CuPt-ordered Ga2PAs (11-20) surface (R3m), 5.9 Å film / PBE0@PBE / ionization potential 5.9 eV
rocksalt MgSe (001) surface (Fm-3m), 5.4 Å film / r²SCAN / ionization potential 5.8 eV
Mg3SSe2 (I-4m2), (100) surface, 4.1 Å film / r²SCAN / ionization potential 6.4 eV
GaAlPSb (11-20) surface (P3m1), 8.2 Å film / PBEsol+D3(BJ) / ionization potential 5.1 eV